| formula | space group | case | theory | remark | result |
|---|---|---|---|---|---|
| cubic diamond (C) | - | point defect Hf(C), charge +1, spin 1/2, about Cs symmetry, nucleus: C with 4 C at 1.51 to 1.55 Å, 2.22 Å from the atom with the most spin, mean of 2 alike | DD-PBE0 on HSE06 geometries | - | isotropic ¹³C hyperfine coupling a 25.0 MHz; axial ¹³C hyperfine coupling b (A∥ = a + 2b) 4.64 MHz; net spin on the atom (in its Voronoi cell) 0.035 electrons |
| 4H-SiC | - | Fᵢ–B(Si) pair, 4H polytype, charge -1, spin 1/2, on the quasi-cubic site of Si, about C1 symmetry, nucleus: C with 3 Si at 1.80 to 1.83 Å and 1 F at 1.90 Å, with the most spin | HSE | this charge is never the stable one | isotropic ¹³C hyperfine coupling a 70.1 MHz; axial ¹³C hyperfine coupling b (A∥ = a + 2b) 57.9 MHz; net spin on the atom (in its Voronoi cell) 0.602 electrons; net s spin on the atom (in its PAW sphere) 0.021 electrons; net p spin on the atom (in its PAW sphere) 0.318 electrons |
| HfO₂ | Pca2₁ | C(O)–C(O) pair, charge +1, spin 1/2, on the O site with 4 Hf at a mean 2.18 Å and the O site with 4 Hf at a mean 2.18 Å, about C1 symmetry, nucleus: C with 1 C at 1.31 Å and 4 Hf at 2.26 to 2.86 Å, part of the defect, 1.31 Å from the atom with the most spin | PBEsol on HSE06 geometries | the electron may be partly the host's own | isotropic ¹³C hyperfine coupling a -5.02 MHz; axial ¹³C hyperfine coupling b (A∥ = a + 2b) 19.8 MHz; net spin on the atom (in its Voronoi cell) 0.226 electrons |